Calculations on diffusion of Sn along the coincidence interface between Rh(111) and Ti-terminated TiN(111) (surface cell ratio 16:13, misorientation 13.9°, ε1 = -0.4% and ε2 = -0.4% in TiN) with r²SCAN (remark: this method missed its lab check; an idealized interface; metastable, as the host can rebuild around the defect) yield a migration barrier of the pair of substitutional Sn and a vacancy on Rh sites (along [-101]) of 1.93 eV and a migration barrier of the pair of substitutional Sn and a vacancy on Rh sites (along [1-21]) of 1.93 eV.